First-principles data

Compound & Case & Functional & Cu–O(ligand) bond length [angstrom] & Shortest Cu–O(water) distance [angstrom] & Largest Cu–O$_{w}$ bond distance [angstrom] \\
\hline
[Cu(NO$_{3}$)(H$_{2}$O)$_{5}$]+ in aqueous media & octahedral, doublet, ligand bound by 1 O; ligand, in any protonation state: nitrate & B3LYP-D4/C-PCM with no outer waters & 2.038 & 2.000 & 2.323 \\